{"compound": "Ba3InN", "space_group": "C2/m", "system": "neutral N vacancy", "method": "DFT-r2SCAN", "change in total cell magnetization due to one vacancy [μB]": 0.55}
{"compound": "rock salt TbSe", "system": "neutral point defect v_Se", "method": "r2SCAN+rVV10", "remark": "4f moments left out", "change in total cell magnetization due to one vacancy [μB]": 0.00}
{"compound": "NaHf5N6", "space_group": "C2/m", "system": "neutral point defect v_N", "method": "DFT-r2SCAN", "change in total cell magnetization due to one vacancy [μB]": 0.00}
{"compound": "beta-InSe", "system": "neutral point defect v_In", "method": "DFT-r2SCAN", "change in total cell magnetization due to one vacancy [μB]": 0.00}
{"compound": "Ag2ZnSiTeS3", "space_group": "Cm", "system": "neutral Zn vacancy", "method": "r2SCAN+rVV10", "change in total cell magnetization due to one vacancy [μB]": 0.00}
{"compound": "CaPdSn", "space_group": "Pnma", "system": "neutral point defect v_Sn", "method": "DFT-r2SCAN", "change in total cell magnetization due to one vacancy [μB]": 0.00}
{"compound": "Ba2ZnAs2", "space_group": "Ibam", "system": "neutral point defect v_Zn", "method": "r2SCAN+rVV10", "change in total cell magnetization due to one vacancy [μB]": 0.00}
{"compound": "BaRu2Ge2", "space_group": "Fddd", "system": "neutral Ru vacancy", "method": "DFT-r2SCAN", "change in total cell magnetization due to one vacancy [μB]": 0.00}
{"compound": "Ca3Pd4As4", "space_group": "Immm", "system": "neutral Ca vacancy", "method": "DFT-r2SCAN", "change in total cell magnetization due to one vacancy [μB]": 0.00}
{"compound": "Ba3Ir2O9", "space_group": "R-3m", "system": "neutral point defect v_O", "method": "DFT-r2SCAN", "change in total cell magnetization due to one vacancy [μB]": 0.00}
{"compound": "Ti4Rh3", "space_group": "I4/mmm", "system": "neutral Rh vacancy", "method": "DFT-r2SCAN", "change in total cell magnetization due to one vacancy [μB]": 0.00}
{"compound": "K3TlPr4Te8", "space_group": "R-3m", "system": "neutral Tl vacancy", "method": "r2SCAN+rVV10", "remark": "4f moments left out", "change in total cell magnetization due to one vacancy [μB]": 0.00}
{"compound": "Ca2Pt4GaGe3", "space_group": "P-4m2", "system": "neutral Ca vacancy", "method": "DFT-r2SCAN", "change in total cell magnetization due to one vacancy [μB]": 0.00}
{"compound": "Ba2NiScPO3", "space_group": "P4/nmm", "system": "neutral O vacancy", "method": "DFT-r2SCAN", "change in total cell magnetization due to one vacancy [μB]": 0.93}
{"compound": "BaPt2SnBi", "space_group": "P2_1/m", "system": "neutral point defect v_Sn", "method": "r2SCAN+rVV10", "change in total cell magnetization due to one vacancy [μB]": 0.00}
{"compound": "ErPd3Zn2", "space_group": "P6_3/mmc", "system": "neutral point defect v_Zn", "method": "DFT-r2SCAN", "remark": "4f moments left out", "change in total cell magnetization due to one vacancy [μB]": 0.00}